{"compound": "Ru2Al3", "space_group": "I4/mmm, #139", "system": "tin at the ruthenium position, rich limits set by the pure elements or spontaneous vacancies, ignoring other compounds", "method": "RPBE on r²SCAN geometries", "remark": "not checked against measurements", "solution energy of Sn under Ru-rich conditions, relative to bulk Sn [eV]": 2.71, "solution energy of Sn under Al-rich conditions, relative to bulk Sn [eV]": 1.03}
{"compound": "AuAl2 (purple plague)", "space_group": "Fm-3m, #225", "system": "ruthenium at the gold position, rich limits set by the pure elements or spontaneous vacancies, ignoring other compounds", "method": "DFT (r2SCAN)", "remark": "not checked against measurements", "solution energy of Ru under Au-rich conditions, relative to bulk Ru [eV]": 0.33, "solution energy of Ru under Al-rich conditions, relative to bulk Ru [eV]": -1.12}
{"compound": "RuSi", "space_group": "Pm-3m", "system": "Sb on Ru's site", "method": "PBEsol on r²SCAN geometries", "remark": "not checked against measurements; may not be converged with the cell's size", "defect formation energy of dissolved Sb, chemical potentials fixed by bulk Sb and bulk Ru [eV]": 6.48}
{"compound": "Ta4N3", "space_group": "I4/mmm, #139", "system": "rhenium at the tantalum position, vacancy-ordered rock-salt structure, the lowest of the inequivalent sites", "method": "DFT (r2SCAN)", "remark": "not checked against measurements; the ideal crystal is unstable in this method", "defect formation energy of dissolved Re, chemical potentials fixed by bulk Re and bulk Ta [eV]": 2.33}
{"compound": "Ta2N", "space_group": "P-31m", "system": "Ga on N's site, the lowest of the inequivalent sites, rich limits set by the pure elements or spontaneous vacancies, ignoring other compounds", "method": "RPBE on r²SCAN geometries", "remark": "not checked against measurements", "solution energy of Ga under Ta-rich conditions, relative to bulk Ga [eV]": 3.50, "solution energy of Ga under N-rich conditions, relative to bulk Ga [eV]": 5.85}
{"compound": "single Ir interstitial in amorphous sp² BN", "system": "charge 0, mean over cells' lowest sites", "method": "PBEsol on r²SCAN geometries", "remark": "not checked against measurements; the glass is a bond-switching model; the guest binds to a flaw of the glass in some cells; the glass settled further in some cells", "formation energy in the Ir-rich limit (bulk Ir reference) [eV]": 2.42, "dissolution energy with respect to a free Ir atom [eV]": -5.95}
{"compound": "interstitial Ir impurity in hydrogenated silicon carbonitride dielectric (amorphous SiCN:H, [H] = 21 at.%)", "system": "charge +1, Fermi level at mid-gap, mean over cells' lowest sites", "method": "DD-PBE0 on r²SCAN geometries", "remark": "not checked against measurements; the glass is a bond-switching model; the guest binds to a flaw of the glass in some cells", "dissolution energy with respect to a free Ir atom [eV]": -6.75}
{"compound": "MoSi2 (molybdenum disilicide)", "space_group": "I4/mmm, #139", "system": "yttrium at the silicon position", "method": "PBEsol on r²SCAN geometries", "remark": "not checked against measurements; may not be converged with the cell's size", "defect formation energy of dissolved Y, chemical potentials fixed by bulk Y and bulk Si [eV]": 3.19}
{"compound": "amorphous La2Si2O7", "system": "one Kr atom, at one cell's lowest site, centred 1.35 Å from the nearest atom of the undisturbed glass, closest contact Kr to O 3.02 Å", "method": "r²SCAN on r²SCAN+rVV10 geometries", "remark": "not checked against measurements; a learned potential made the glass; bonds of the glass change; counted from a lower form of the glass", "dissolution energy (referenced to the free gas, negative if favorable) [eV]": 0.72}
{"compound": "CoSi (cobalt monosilicide)", "space_group": "P2_13, #198", "system": "sulfur trapped by the cobalt vacancy, S next to 3 Co and 5 Si, including the vacancy's formation, S taken from H2S with release of H2, removed Co referred to the pure element", "method": "DFT (r2SCAN)", "remark": "not checked against measurements", "solution energy E_sol excluding zero-point energy [eV]": 5.32, "solution energy E_sol including zero-point energy [eV]": 5.24}
{"compound": "RuTi", "space_group": "Pm-3m, #221", "system": "iron at the titanium position, rich limits set by the pure elements or spontaneous vacancies, ignoring other compounds", "method": "RPBE on r²SCAN geometries", "remark": "not checked against measurements", "solution energy of Fe under Ru-rich conditions, relative to bulk Fe [eV]": 0.23, "solution energy of Fe under Ti-rich conditions, relative to bulk Fe [eV]": 1.72}
{"compound": "an extra Ni atom in phosphosilicate glass with one P to eight Si", "system": "charge 0, mean over cells' lowest sites", "method": "DFT (r2SCAN)", "remark": "not checked against measurements; the glass is a bond-switching model", "formation energy in the Ni-rich limit (bulk Ni reference) [eV]": 2.31, "dissolution energy with respect to a free Ni atom [eV]": -2.28}
{"compound": "TiSi (titanium monosilicide)", "space_group": "Pnma, #62", "system": "argon trapped by the silicon vacancy, Ar next to 5 Ti and 2 Si, including the vacancy's formation, Ar taken from Ar gas, removed Si referred to the pure element", "method": "RPBE on rescaled r²SCAN geometries", "remark": "not checked against measurements", "solution energy E_sol excluding zero-point energy [eV]": 7.39, "energy of dissolution (r2SCAN ZPVE included) [eV]": 7.43}
{"compound": "amorphous AlN with one added Sb atom", "system": "charge +3, Fermi level at mid-gap, mean over cells' lowest sites", "method": "r²SCAN+rVV10 on r²SCAN geometries", "remark": "not checked against measurements; a learned potential made the glass", "formation energy in the Sb-rich limit (bulk Sb reference) [eV]": 4.67, "dissolution energy with respect to a free Sb atom [eV]": 1.88}
{"compound": "Mo2C (dimolybdenum carbide)", "space_group": "Pbcn, #60", "system": "magnesium at the molybdenum position, rich limits set by the pure elements or spontaneous vacancies, ignoring other compounds", "method": "optB86b-vdW on r²SCAN geometries", "remark": "not checked against measurements", "solution energy of Mg under Mo-rich conditions, relative to bulk Mg [eV]": 0.75, "solution energy of Mg under C-rich conditions, relative to bulk Mg [eV]": 0.47}
{"compound": "IrSi (iridium monosilicide)", "space_group": "Pnma, #62", "system": "calcium at the iridium position, rich limits set by the pure elements or spontaneous vacancies, ignoring other compounds", "method": "DFT (r2SCAN)", "remark": "not checked against measurements", "solution energy of Ca under Ir-rich conditions, relative to bulk Ca [eV]": 1.93, "solution energy of Ca under Si-rich conditions, relative to bulk Ca [eV]": 0.46}
{"compound": "an extra Y atom in amorphous Pd80Si20", "system": "relaxed from the largest voids, mean over sites", "method": "PBEsol on r²SCAN geometries", "remark": "not checked against measurements; a learned potential made the glass", "formation energy in the Y-rich limit (bulk Y reference) [eV]": -1.92, "saddle-point solution energy of the lowest-barrier hop vs. bulk Y [eV]": -0.89}
{"compound": "amorphous SiOₓ (x = 1.75) containing one interstitial Co atom", "system": "charge -1, Fermi level at mid-gap, mean over cells' lowest sites", "method": "r²SCAN+rVV10 on r²SCAN geometries", "remark": "not checked against measurements; the glass is a bond-switching model", "formation energy in the Co-rich limit (bulk Co reference) [eV]": 3.90, "dissolution energy with respect to a free Co atom [eV]": -0.99}
{"compound": "TiN", "space_group": "Fm-3m", "system": "Be on Ti's site", "method": "optB86b-vdW on r²SCAN geometries", "remark": "not checked against measurements", "defect formation energy of dissolved Be, chemical potentials fixed by bulk Be and bulk Ti [eV]": 2.66}
{"compound": "WSi2 (tungsten disilicide)", "space_group": "I4/mmm, #139", "system": "iron at the silicon position, rich limits set by the pure elements or spontaneous vacancies, ignoring other compounds", "method": "optB86b-vdW on r²SCAN geometries", "remark": "not checked against measurements; may not be converged with the cell's size", "solution energy of Fe under W-rich conditions, relative to bulk Fe [eV]": 1.24, "solution energy of Fe under Si-rich conditions, relative to bulk Fe [eV]": 1.70}
{"compound": "extra Ni atom in porous organosilicate dielectric (SiCOH) with 2 CH3 : 3 Si", "system": "charge -1, Fermi level at mid-gap, mean over cells' lowest sites", "method": "DFT (r2SCAN)", "remark": "not checked against measurements; the glass is a bond-switching model", "formation energy in the Ni-rich limit (bulk Ni reference) [eV]": 4.94, "dissolution energy with respect to a free Ni atom [eV]": 0.35}
{"compound": "WC (tungsten carbide)", "space_group": "P-6m2, #187", "system": "gold at the carbon position", "method": "RPBE on r²SCAN geometries", "remark": "not checked against measurements", "dissolution energy of Au with bulk Au and diamond as reference states [eV]": 9.61}
{"compound": "an extra Co atom in amorphous SiO2 with one OH group to six Si", "system": "charge +1, Fermi level at mid-gap, mean over cells' lowest sites", "method": "DFT (r2SCAN)", "remark": "not checked against measurements; the glass is a bond-switching model", "formation energy in the Co-rich limit (bulk Co reference) [eV]": 2.14, "dissolution energy with respect to a free Co atom [eV]": -2.49}
{"compound": "TiB2 (titanium diboride)", "space_group": "P6/mmm, #191", "system": "tin at the boron position, rich limits set by the pure elements or spontaneous vacancies, ignoring other compounds", "method": "optB86b-vdW on r²SCAN geometries", "remark": "not checked against measurements; may not be converged with the cell's size", "solution energy of Sn under Ti-rich conditions, relative to bulk Sn [eV]": 7.09, "solution energy of Sn under B-rich conditions, relative to bulk Sn [eV]": 8.74}